{"formula": "Ta₃MoSi₂C₆", "sg": "P3m1, No. 156", "case": "neutral Si-on-Mo antisite, supercell of 48 atoms", "xc": "PBEsol+DMFT", "long-time d-shell moment in the paramagnet (maximum over sites) [μB]": 0.220, "largest instantaneous d-shell magnetic moment [μB]": 1.747}
{"formula": "Hf₃TiSe₆Te₂", "sg": "P2/m, No. 10", "xc": "HSE12s", "mean density of states in a window of roughly ±0.4 eV centred on EF [states/eV per atom]": 0.157}
{"formula": "Sn₄Se₄S", "sg": "Cm, No. 8", "xc": "HSE06", "remark": "doubtful: it includes the strain energy of another functional's geometry", "formation energy referenced to the I4/m phases of Sn₄S₅ and Sn₄Se₅ [meV/atom]": 2.223}
{"formula": "BaPdSiGe₂(100) surface", "sg": "I4mm, No. 107", "case": "film 6.8 angstroms in thickness", "xc": "HSE06", "electron work function [eV]": 3.63}
{"formula": "La2YNi", "sg": "P4mm", "case": "(110) surface, 9.8 Å film", "xc": "r²SCAN", "mean NN distance [angstrom]": 2.811, "film thickness measured between the outermost atomic centers [angstrom]": 7.729, "minimum distance between any two atoms [angstrom]": 2.630}
{"formula": "Ga₃P₂As", "sg": "P3m1, No. 156", "case": "Cd incorporated on the Ga sublattice (site 4 of 6), substitution level 1/18", "xc": "PET-OMat-S (machine-learned potential)", "ΔE_sub [eV]": 0.92}
{"formula": "Ir₇NiSnGe₃", "sg": "Cm, No. 8", "xc": "HSE06", "computed bandgap [eV]": 0.00}
{"formula": "Cd₇Se₂Te₅", "sg": "R3m, No. 160", "case": "Au incorporated on the Cd sublattice (site 4 of 7), substitution level 1/21", "xc": "r²SCAN", "remark": "doubtful: the moment doesn't fit the electron count, so bands are partly filled on this k-mesh", "M_tot per cell [μB]": 0.556, "max. atomic spin moment ms [μB]": 0.100}